Simulation summary

| Crystal | Method | Remark | Activation barrier from the adsorbed reactant [eV] |
|---|---|---|---|
| ligand-dissociation step Ru(cyclo[CCHCHCHCH])* ⟶ Ru* + cyclo[CCHCHCHCH]* at the Ru(10-11) surface | rev-vdW-DF2 | this method missed its lab check | 0.66 |
| SiHSiH_ad → 2 SiH_ad on Mo(321) | RPBE//rev-vdW-DF2 | - | 0.47 |